Formula, Case, Method, Remark, Result
the reaction Ir(EtCp)(cod)(g) + 1/2 Si2Cl6(g) + 4 H2(g) → IrSi(s) + cyclo[C(CHCH3)CHCHCHCH](g) + 2 C2H4(g) + C2H2(g) + 2 CH4(g) + 3 HCl(g), "cod: 1,5-cyclooctadiene", r2SCAN+rVV10//rev-vdW-DF2, "this method missed its lab check, putting depositions too far uphill", ΔE_rxn (electronic) 3.05 eV; reaction Gibbs energy at 200 °C with all gaseous species at partial pressures of 1 bar -0.26 eV; reaction Gibbs energy at 300 °C with all gaseous species at partial pressures of 1 bar -0.95 eV; reaction Gibbs energy at 400 °C with all gaseous species at partial pressures of 1 bar -1.63 eV
adsorbed MoF5 on β-phase Mo2N(001) with a mixed Mo–N termination, -, detailed balance with unit sticking on r2SCAN+rVV10//rev-vdW-DF2, the same calculation in rev-vdW-DF2 missed its lab check on binding energies; may include the slab's own magnetism, lg(k_des/s⁻¹) at T = 200 °C -47.5; lg(k_des/s⁻¹) at T = 300 °C -35.8; lg(k_des/s⁻¹) at T = 400 °C -27.6
aqueous half-reaction [MnF3(H2O)3] + e⁻ ⇌ [MnF3(H2O)3]⁻, -, r2SCAN-D4/SMD//B3LYP-D4 with 12 explicit outer waters, the method's mean absolute error on like measurements is 0.30 V, standard half-cell reduction potential versus SHE 0.20 V
clean amorphous Al2O3, "MoO2Cl2 adsorbed on a full inhibitor layer of (dimethylamino)trimethylsilane (bound by SiMe3(NMe2) → SiC4H12N* + CH3*; 0.9 per nm²), 1.11 nm² cell", transition-state theory on optB88-vdW//r2SCAN+rVV10, not checked against measurements; one patch of a glass that a learned potential made; with estimated vibrations, Arrhenius parameter E_a of molecular desorption at 400 °C 1.71 eV; decadic logarithm of the molecular desorption rate constant in s⁻¹ at 250 °C 2.5; decadic logarithm of the molecular desorption rate constant in s⁻¹ at 400 °C 6.2; decadic logarithm of the molecular desorption rate constant in s⁻¹ at 550 °C 8.5
polar orthorhombic (Pca21) ZrO2 with Gd on 12.5% of the cation sites and Nb on 12.5% of the cation sites, "stress-free, one quasi-random Zr24Gd4Nb4O64 cell, single domain, axis 1 the long one and 3 along the polarization as counted from fluorite", GGA-PBEsol, not checked against measurements, stress-form piezoelectric constant (e33) -2.11 C/m²; stress-form piezoelectric constant (e31) -2.25 C/m²; stress-form piezoelectric constant (e32) -2.12 C/m²; stress-form piezoelectric constant (e15) -0.34 C/m²; stress-form piezoelectric constant (e24) 0.91 C/m²
PF3 on CO-precovered Ru(0001) (5.9 CO/nm²), 1.02 nm² cell, rev-vdW-DF2, -, closest P(ads)–Ru(surf) contact 2.21 Å; length of the F–P bond in the adsorbed state 1.58 Å
non-crystalline Al2SiO5, "reaction Si-O + HF → Si-F + H-O of one molecule with one Si-O bond, at one 1.57 Å bond picked for a low transition state, with the attacked Si bonded to 4 O, and the leaving O to 1 Si and 1 Al at an angle of 121° to the bond, in the product", r2SCAN+rVV10, a learned potential made the glass; other bonds change too; the attacked bond doesn't fully break, atoms-in-molecules (AIM) charge on the Si undergoing attack 3.27 e; Bader charge on the leaving O atom -1.47 e; partial charge (Bader) on the molecule's F -0.89 e; Bader charge q(H) of the transferred atom 0.65 e
gas-phase ligand exchange between RhCl(CO)2 and Al(N(CH3)2)3 to form Rh(N(CH3)2)(CO)2 and Al(N(CH3)2)2Cl, -, collision-limit rate theory on PW6B95-D3(BJ)//ωB97X-D3(BJ), "not checked against measurements; no saddle was found, and the real rate may be far lower; the pair may be trapped as a complex", upper bound on log10(k_∞/cm³ molecule⁻¹ s⁻¹) at 100 °C -9.6; upper bound on log10(k_∞/cm³ molecule⁻¹ s⁻¹) at 200 °C -9.6; upper bound on log10(k_∞/cm³ molecule⁻¹ s⁻¹) at 300 °C -9.5; upper bound on log10(k_∞/cm³ molecule⁻¹ s⁻¹) at 400 °C -9.5
extra potassium atom in a borosilicate glass with four B to 15 Si atoms, "charge +1, mean over cells' lowest sites", r²SCAN, this method missed its lab check; the glass is a bond-switching model, "d_min(K–X), X = any neighbouring atom 2.75 Å"
"In-Ga-Zn oxide (amorphous, 5:1:3 metal atomic ratio)", "O atom (bonded to 1 In, 1 Ga and 2 Zn; to 1 Ga and 2 Zn without the defect; 2.77 Å from the defect) at interstitial H (charge -1; as H on metal; nearest metals In at 1.8 Å, Ga at 2.0 Å, Ga at 2.6 Å, Zn at 2.8 Å and In at 3.4 Å)", LAK on r2SCAN geometries, such values missed their lab check; a learned potential made the glass; usually not the lowest form at this charge, ¹⁷O quadrupole coupling constant (C_Q) -2.90 MHz
reaction Rh(MeCp)(chd)* → Rh(chd)* + (MeCp)* on Rh(211), "chd: 1,3-cyclohexadiene", harmonic transition-state theory on optB88-vdW//rev-vdW-DF2, "the same calculation in rev-vdW-DF2 missed its lab check on barriers; no saddle, as the path falls straight to the products", "decadic logarithm of the forward rate coefficient in s⁻¹ at 200 °C 12.2; decadic logarithm of the forward rate coefficient in s⁻¹ at 300 °C 12.4; decadic logarithm of the forward rate coefficient in s⁻¹ at 400 °C 12.5; log10 of the reverse rate coefficient in s⁻¹ per surface site at 300 °C, for unit coverages of the reacting species -5.7; log₁₀ of the surface reaction probability per collision from the gas phase at 300 °C 0.0"
the reaction BHOC(CH3)(CHC(CH3)(O))* → BOC(CH3)(CHC(CH3)(O))* + H* on Mo(321), -, harmonic transition-state theory on r2SCAN+rVV10//rev-vdW-DF2, the same calculation in rev-vdW-DF2 missed its lab check on barriers, "decadic logarithm of the forward rate coefficient in s⁻¹ at 200 °C 11.9; decadic logarithm of the forward rate coefficient in s⁻¹ at 300 °C 12.1; decadic logarithm of the forward rate coefficient in s⁻¹ at 400 °C 12.3; log10 of the reverse rate coefficient in s⁻¹ per surface site at 300 °C, for unit coverages of the reacting species 9.7"